First-principles data

Calculations on TiWCu(100) [P4/nmm] (7.8 Å film) with r2SCAN+D3(BJ) yield a work function of 3.87 eV.
Calculations on NiAgCu2(11-20) [R3m] (7.9 Å film) with r2SCAN+rVV10 yield a work function of 4.32 eV.
Calculations on Ba3SnCl2(100) [Immm] (9.5 Å film) with DFT (LDA) yield a work function of 1.85 eV.
Calculations on the (110) surface of Sr2In3Bi2 [C2/m] (14.2 Å film) with N12 yield a work function of 2.85 eV.
With DFT (r2SCAN), we obtain for PdPtGe(11-20) [P3m1] (4.1 Å film) a work function of 4.88 eV.
With DFT (r2SCAN), we obtain for the (001) surface of RuAsSe [P21/c] (14.1 Å film) (remark: doubtful) a work function of 4.93 eV.
With HISS, we obtain for BaRh2Ge2(101) [I4/mmm] (7.9 Å film) a work function of 3.85 eV.
Calculations on Ti2AlN(10-10) [P63/mmc] (5.1 Å film) with DFT (r2SCAN) yield a work function of 4.19 eV.
Calculations on Rb2CrCl4(100) [I4/mmm] (9.9 Å film) with r2SCAN+rVV10 yield a work function of 3.23 eV.
Calculations on the (100) surface of Y2RhSn [P21/m] (11.6 Å film) with DFT (r2SCAN) yield a work function of 3.84 eV.
With DFT (r2SCAN), we obtain for VIr8Ni2(100) [C2/m] (13.0 Å film) a work function of 4.82 eV.
With MS-PBEl, we obtain for the (110) surface of LiMoOsAl [F-43m] (10.6 Å film) a work function of 3.99 eV.